Calculated properties

According to r²SCAN, cubic BeCoFeV (F-43m) has a density of 7.23 g/cm³, an energy above competing phases of 41 meV/atom and a cohesive energy of 4.65 eV/atom.
At the r²SCAN level, tetragonal Al5Cu2Mn4CrSi6 (P4mm) shows a volume of 12.0 Å³ per atom.
At the r²SCAN level, CrFeB4 (Pmmn) shows a bulk modulus of 271 GPa.
According to r²SCAN, CuAu-ordered AlGaAs2 (P-4m2) has a density of 4.48 g/cm³, an energy above competing phases of 4 meV/atom and a cohesive energy of 3.58 eV/atom.